First-principles data

crystal & symmetry & system & method & remark & result \\
\hline
antifluorite dimagnesium silicide & - & Au interstitial defect & r2SCAN, against HSE06's band edges & - & acceptor level above the VBM 0.35 eV; deepest defect energy level (above the VBM or below the CBM, whichever is closer) 0.21 eV \\
rock-salt lead(II) selenide & - & N interstitial defect & a hydrogen-like model (on r2SCAN+rVV10's band mass) & a hydrogen-like estimate & acceptor level above the VBM 0.00 eV; deepest defect energy level (above the VBM or below the CBM, whichever is closer) 0.00 eV \\
Al8SbAs7 & F-43m & Mg on Al's site & r2SCAN, against HSE06's band edges & - & acceptor level above the VBM 0.46 eV; deepest defect energy level (above the VBM or below the CBM, whichever is closer) 0.46 eV \\
Cd4Te3Se & Pmm2 & As on Se's site & r2SCAN+rVV10, against HSE06's band edges & - & acceptor level above the VBM 0.39 eV; deepest defect energy level (above the VBM or below the CBM, whichever is closer) 0.39 eV \\
AgCuCdSiTe4 & I-4 & As on Te's site & a hydrogen-like model (on r2SCAN+rVV10's band mass) & a hydrogen-like estimate & acceptor level above the VBM 0.04 eV; deepest defect energy level (above the VBM or below the CBM, whichever is closer) 0.04 eV \\
monoclinic Mg2Ni3O8 & C2/m, #12 & substitutional Cu on the Ni site & r2SCAN, against HSE06's band edges & - & acceptor level above the VBM 1.96 eV; deepest defect energy level (above the VBM or below the CBM, whichever is closer) 0.66 eV; defect-related photoluminescence (PL) peak energy 1.69 eV; classical barrier for nonradiative carrier capture 2.70 eV \\
monoclinic Cu2GeO3 & Cc, #9 & substitutional Ga on the Ge site & r2SCAN, against HSE06's band edges & - & acceptor level above the VBM 0.20 eV; deepest defect energy level (above the VBM or below the CBM, whichever is closer) 0.20 eV \\
CuAu-ordered In0.5Ga0.5Sb & - & substitutional Ni on the Ga site & r2SCAN+rVV10, against HSE06's band edges & - & acceptor level above the VBM 0.06 eV; deepest defect energy level (above the VBM or below the CBM, whichever is closer) 0.06 eV \\